DFT results

At the r2SCAN meta-GGA level, the (001) surface plane of y-yttrium disilicate shows a surface energy of 1.08 J/m2.
According to r2SCAN meta-GGA, the (112) surface plane of tetragonal Zr3GeO8 [I-42m, #121] has a surface energy of 1.52 J/m2.
At the r2SCAN meta-GGA level, the (10-13) surface plane of hP12-tungsten diboride shows a surface energy of 2.50 J/m2.
At the r2SCAN meta-GGA level, the (120) surface plane of orthorhombic Cs3AuPb4 [Pmmn, #59] (remark: perhaps lowered by a distortion) shows a surface energy of 0.20 J/m2.
At the r2SCAN meta-GGA level, the (11-24) surface plane of hexagonal MnGe (manganese monogermanide) [P6_3/mmc, #194] shows a surface energy of 1.31 J/m2.
According to r2SCAN meta-GGA, the (100) surface plane of cobalt blue (CoAl2O4) (remark: may be polar) has a surface energy of 1.88 J/m2.
According to r2SCAN meta-GGA, the (041) surface plane of orthorhombic CsYMnSe3 [Cmcm, #63] has a surface energy of 0.41 J/m2.
At the r2SCAN+rVV10 level, the (11-20) surface of CeMo6S8 [R-3] shows a surface energy of 0.85 J/m2.
According to r2SCAN meta-GGA, the (10-12) surface plane of hexagonal Rb2S2 (rubidium disulfide) [P-62m, #189] has a surface energy of 0.27 J/m2.
According to r2SCAN meta-GGA, the (010) surface plane of orthorhombic Mn2Pd3 [Cmmm, #65] has a surface energy of 1.71 J/m2.
According to r2SCAN meta-GGA, the (201) surface of Ta2CrB2 [P4/mbm] (no spin) has a surface energy of 3.53 J/m2.
According to r2SCAN meta-GGA, the (10-12) surface of Ca2H3Br [P-3m1] has a surface energy of 0.49 J/m2.
At the r2SCAN meta-GGA level, the (001) surface plane of tetragonal Fe5B3 [I4/mcm, #140] shows a surface energy of 2.56 J/m2.
At the r2SCAN meta-GGA level, the (0001) surface plane of hexagonal Cu3Si (tricopper silicide) [P6_3/mmc, #194] shows a surface energy of 1.20 J/m2.
At the r2SCAN meta-GGA level, the (120) surface plane of tetragonal Nb3Ge (niobium-germanium) [P4_2/n, #86] shows a surface energy of 2.19 J/m2.
At the r2SCAN meta-GGA level, the (331) surface plane of cubic ScRhTe [F-43m, #216] (remark: may be polar) shows a surface energy of 1.27 J/m2.